Computed values

According to RPBE//rev-vdW-DF2, the reaction Ir(EtCp)(chd)* → Ir(EtCp)* + chd* on Ir(111) precovered with 5.6 NH per nm² (1.61 nm² cell, chd: 1,3-cyclohexadiene) (remark: the surface itself rearranges; counts from the reactant's rearranged layer; the top may be too high, as its layer is in a higher form than the reactant's; the search may have missed a lower arrangement of the layer; DFT didn't follow the whole path) has a saddle-point energy with respect to the gaseous reactant of 3.08 eV.

According to ωB97M-V/C-PCM//B3LYP-D4, the Si-H cleavage reaction between the HF$_{2}$⁻ anion and SiGeSn in aqueous media (cluster model: Si(SiH$_{3}$)(SnH$_{3}$)(OH)-H) (3 further explicit waters, etchant at 1 mol/L, associative path) (remark: this method missed its lab check; the change with temperature is unreliable) has a base-10 logarithm of the per-bond Eyring rate in s⁻¹ at 80 °C and an etchant concentration of 1 mol L⁻¹ of 2.6.

According to harmonic transition-state theory on rev-vdW-DF2, the reaction Ni(CH$_{2}$CHCH$_{2}$)$_{2}$* → Ni(CH$_{2}$CHCH$_{2}$)(CH$_{2}$CHCH)* + H* on Ni-terminated δ-Ni$_{2}$Si(100) (axes b < a < c) precovered with 2.9 CH$_{2}$CHCH$_{2}$ per nm² (1.05 nm² cell) (remark: this method missed its lab check on clean surfaces' barriers; the layer rearranges into a higher form than its reference, and a lower one may exist; may be too fast, as any rise to the separated fragments isn't counted) has a log10(k$_{f}$/s⁻¹) at 200 °C of 4.6, a log10(k$_{f}$/s⁻¹) at 300 °C of 5.9, a log10(k$_{f}$/s⁻¹) at 400 °C of 6.8 and a decadic logarithm of the reactive sticking coefficient at 300 °C in the absence of blocking by the layer of -5.0.

According to DFT (r2SCAN), Si on Hf's site near the interface of HfO2/SiO2 on Si(001) (1.9 Å into the amorphous HfO2 from interface 3, the second interface of SiO2 with HfO2, at a site bonded to 6 O, Fermi level at the VBM of Si, against Si and hcp Hf) (remark: one site in one model; not checked against measurements) has a formation energy of the 0 charge state of 2.93 eV.

According to HISS, the (Sr$_{\mathrm{Hf}}$–V$_{\mathrm{O}}$) defect complex in monoclinic HfO$_{2}$ (on the O site with 3 Hf neighbours at a mean 2.08 Å, net spin 1 μB at charge -1 and 0 μB at charge -2) (remark: this method missed its lab check) has a (2-/-) thermodynamic transition level above the valence band edge of 5.62 eV and a (2-/-) thermodynamic transition level below the conduction band edge of 0.95 eV.

According to HSE06 on r2SCAN geometries, a Ga atom (bonded to 4 O; 2.52 Å from the defect) at an O vacancy holding one H (charge +1; as H on metal; the missing O was bonded to 2 Ga and 1 Zn; nearest metals Ga at 1.7 Å, Zn at 2.0 Å, Ga at 2.5 Å, Zn at 2.9 Å and Ga at 3.1 Å) in amorphous gallium-zinc oxide (2:1 Ga:Zn) (remark: such values missed their lab check; a learned potential made the glass; includes a lasting rearrangement of the glass) has a gallium-71 quadrupolar coupling C_Q of 25.7 MHz.

At the hybrid DFT (HSE06) level, Ga vacancy (V_Ga) near the heterojunction of pseudomorphic Al$_{0.25}$Ga$_{0.75}$N with GaN(0001) (6.1 Å into the Al0.25Ga0.75N from interface 2, the N face, (000-1), of GaN against Al0.25Ga0.75N, at a site bonded to 4 N) (remark: one site in one model; this method missed its lab check) shows a (0/-1) charge transition level above the VBM of GaN of 1.32 eV, an E$_{C}$ − E$_{t}$ (0/-1, GaN) of 1.89 eV, a (0/-1) charge transition level above the VBM of Al$_{0.25}$Ga$_{0.75}$N of 1.58 eV, an E$_{C}$ − E$_{t}$ (0/-1, Al$_{0.25}$Ga$_{0.75}$N) of 2.13 eV, a (-1/-2) charge transition level above the VBM of GaN of 1.67 eV and an E$_{C}$ − E$_{t}$ (-1/-2, GaN) of 1.55 eV.

At the RPBE//rev-vdW-DF2 level, AlH(CH$_{3}$)Cl adsorbed on the Al-terminated NiAl(100) surface (remark: the same calculation in rev-vdW-DF2 missed its lab check) shows an adsorbate binding energy (negative = attractive) of -1.86 eV and an E$_{form}$ using solid Al and CH$_{4}$, HCl and H$_{2}$ gases as references of -1.85 eV.

At the DFT (r2SCAN) level, a free-standing [111] nanowire (d = 0.44 nm) of cubic OsSi [Pm-3m, no. 221] (6 atoms per repeat, as Os3Si3) (remark: magnetic here, unlike the bulk, perhaps spuriously) shows an average relaxation-induced bond strain with respect to the ideal as-cut geometry of -3.1 % and a maximum wire width measured from nucleus to nucleus of 2.5 Å.

At the PBEsol on r2SCAN geometries level, the Os$_{\mathrm{N}}$ defect in hexagonal NTa [P-6m2, no. 187] (rich limits set by the pure elements or spontaneous vacancies, ignoring other compounds) (remark: not checked against measurements; may not be converged with the cell's size) shows a dissolution energy of Os from bulk Os (Ta-rich) of 9.56 eV and a dissolution energy of Os from bulk Os (N-rich) of 12.23 eV.

At the DFT (r2SCAN) level, Si migration by the interstitial mechanism in ZrB2 [P6/mmm] shows a magnetic moment of Si in the lowest-energy state of 0 μB, a relaxation volume Ω$_{rel}$ of the lowest-energy state of 21.4 Å^3, a shortest Si–B interatomic distance in the most stable configuration of 2.02 Å and a shortest Si–Zr interatomic distance in the most stable configuration of 2.62 Å.

At the ωB97M-V/SMD//B3LYP-D4 with 12 explicit outer waters level, [CeF2(OH)(H2O)4]+ in water (singlet capped-trigonal-prismatic complex) shows a total intrinsic atomic orbital (IAO) charge on the outer waters of 0.41 e.

According to r2SCAN+rVV10, monoclinic P21/c HfO$_{2}$ co-doped with Sc (6.25%) and P (6.25%) on the cation sublattice (stress-free, one quasi-random Hf28Sc2P2O64 cell) (remark: not checked against measurements) has a ⟨ε$_{∞}$⟩ of 4.42.

At the HSE06-D3(BJ)//r2SCAN+rVV10 level, a neutral P atom on As's site in clean β2(2×4)-reconstructed InAs(001) (2.96 nm² cell) (remark: r2SCAN+rVV10 missed its lab check) shows a layer-7-to-top-layer segregation energy, negative if favourable of 0.18 eV, a segregation energy from the seventh atomic layer to the third atomic layer (a fourfold site) (negative if favourable) of -0.08 eV, a segregation energy from the seventh atomic layer to the third atomic layer (a threefold site next to one anion) (negative if favourable) of 0.20 eV and an E$_{seg}$, 7th → 5th atomic layer, negative if favorable of -0.04 eV.

According to HSE06 (relaxed in HSE06), an H-occupied O vacancy in amorphous In-Ga oxide with In:Ga = 2:1 (remark: a learned potential made the glass; not checked against measurements; in r2SCAN it would probably ionise first at some sites) has a standard deviation over sites of the lowest single-hop barrier, charge +1, from H on metal to a hydroxyl of 0.39 eV.

According to r2SCAN+rVV10, a shorted capacitor of tetragonal (P4mm) KNbO3 (001) between Rh-ended RhAl(001) electrodes (16 cation planes thick, ending in NbO2 below and KO above, CsCl-type RhAl strained to fit the film, abrupt single-domain model, polarized toward the top interface, at the interface that the polarization points toward) (remark: not checked against measurements; the electrode is strained by up to 5.6%) has a number of contacts per unit area between film O and electrode Rh atoms of 6.3 per nm², a closest O(film)···Rh(electrode) contact of 2.21 Å, a mean separation of film O and electrode Rh atoms in contact across the interface of 2.21 Å, a number of contacts per unit area between film K and electrode Rh atoms of 31.7 per nm², a closest K(film)···Rh(electrode) contact of 2.60 Å and a mean separation of film K and electrode Rh atoms in contact across the interface of 3.48 Å.